{"formula": "LiBi4Nb3O14 (lithium bismuth niobium oxide)", "sg": "No. 15", "xc": "r2SCAN+rVV10", "largest acousto-optic figure of merit for longitudinal sound [10⁻¹⁵ s³/kg]": 14.87, "largest Brillouin figure n⁷p²/ρv [10⁻⁹ m² s/kg]": 887, "change of the mean refractive index with pressure [10⁻³ per GPa]": 10.69, "largest stress-optic coefficient [per TPa]": 10.78}
{"formula": "InAlTe3 (indium aluminum telluride)", "sg": "No. 9", "xc": "r2SCAN+rVV10", "largest acousto-optic figure of merit for longitudinal sound [10⁻¹⁵ s³/kg]": 153.66, "largest Brillouin figure n⁷p²/ρv [10⁻⁹ m² s/kg]": 3876, "change of the mean refractive index with pressure [10⁻³ per GPa]": 53.60, "largest stress-optic coefficient [per TPa]": 45.93}
{"formula": "zinc-blende gallium mononitride", "xc": "r2SCAN+rVV10", "largest acousto-optic figure of merit for longitudinal sound [10⁻¹⁵ s³/kg]": 4.79, "largest Brillouin figure n⁷p²/ρv [10⁻⁹ m² s/kg]": 164.5, "change of the mean refractive index with pressure [10⁻³ per GPa]": -4.98, "largest stress-optic coefficient [per TPa]": 4.80}
{"formula": "chalcopyrite zinc germanium diarsenide", "xc": "r2SCAN+rVV10", "largest acousto-optic figure of merit for longitudinal sound [10⁻¹⁵ s³/kg]": 102.07, "largest Brillouin figure n⁷p²/ρv [10⁻⁹ m² s/kg]": 3603.2, "change of the mean refractive index with pressure [10⁻³ per GPa]": -32.93, "largest stress-optic coefficient [per TPa]": 20.9}
{"formula": "RbBiZnTe3 (rubidium bismuth zinc telluride)", "sg": "No. 63", "xc": "r2SCAN+rVV10", "largest acousto-optic figure of merit for longitudinal sound [10⁻¹⁵ s³/kg]": 678.75, "largest Brillouin figure n⁷p²/ρv [10⁻⁹ m² s/kg]": 11372, "change of the mean refractive index with pressure [10⁻³ per GPa]": 70.64, "largest stress-optic coefficient [per TPa]": 98.34}
{"formula": "ordered Ga0.75Al0.25P", "sg": "No. 121", "xc": "r2SCAN+rVV10", "largest acousto-optic figure of merit for longitudinal sound [10⁻¹⁵ s³/kg]": 10.57, "largest Brillouin figure n⁷p²/ρv [10⁻⁹ m² s/kg]": 13.6, "change of the mean refractive index with pressure [10⁻³ per GPa]": -6.68, "largest stress-optic coefficient [per TPa]": 17.5}
{"formula": "SrGe4O9", "sg": "No. 150", "xc": "r²SCAN", "largest acousto-optic figure of merit for longitudinal sound [10⁻¹⁵ s³/kg]": 0.49, "largest Brillouin figure n⁷p²/ρv [10⁻⁹ m² s/kg]": 29.4, "change of the mean refractive index with pressure [10⁻³ per GPa]": 1.67, "largest stress-optic coefficient [per TPa]": 4.07}
{"formula": "Lu6WO12 (lutetium tungsten oxide)", "sg": "No. 148", "xc": "r2SCAN+rVV10", "largest acousto-optic figure of merit for longitudinal sound [10⁻¹⁵ s³/kg]": 1.28, "largest Brillouin figure n⁷p²/ρv [10⁻⁹ m² s/kg]": 75.0, "change of the mean refractive index with pressure [10⁻³ per GPa]": 2.13, "largest stress-optic coefficient [per TPa]": 5.71}
{"formula": "MgZn3Se4", "sg": "I-42m", "xc": "r2SCAN+rVV10", "largest acousto-optic figure of merit for longitudinal sound [10⁻¹⁵ s³/kg]": 3.26, "largest Brillouin figure n⁷p²/ρv [10⁻⁹ m² s/kg]": 15.7, "change of the mean refractive index with pressure [10⁻³ per GPa]": -1.76, "largest stress-optic coefficient [per TPa]": 20.5}
{"formula": "LaY2TaO7 (lanthanum yttrium tantalum oxide)", "sg": "No. 63", "xc": "r2SCAN+rVV10", "largest acousto-optic figure of merit for longitudinal sound [10⁻¹⁵ s³/kg]": 0.56, "largest Brillouin figure n⁷p²/ρv [10⁻⁹ m² s/kg]": 48.0, "change of the mean refractive index with pressure [10⁻³ per GPa]": 0.87, "largest stress-optic coefficient [per TPa]": 4.67}
{"formula": "CuAsO4", "sg": "No. 15", "xc": "r2SCAN+rVV10", "largest acousto-optic figure of merit for longitudinal sound [10⁻¹⁵ s³/kg]": 44.43, "largest Brillouin figure n⁷p²/ρv [10⁻⁹ m² s/kg]": 1167, "change of the mean refractive index with pressure [10⁻³ per GPa]": 15.66, "largest stress-optic coefficient [per TPa]": 70.5}
{"formula": "AgIn5S8", "sg": "F-43m", "xc": "r2SCAN+rVV10", "largest acousto-optic figure of merit for longitudinal sound [10⁻¹⁵ s³/kg]": 10.24, "largest Brillouin figure n⁷p²/ρv [10⁻⁹ m² s/kg]": 102, "change of the mean refractive index with pressure [10⁻³ per GPa]": -8.32, "largest stress-optic coefficient [per TPa]": 25.1}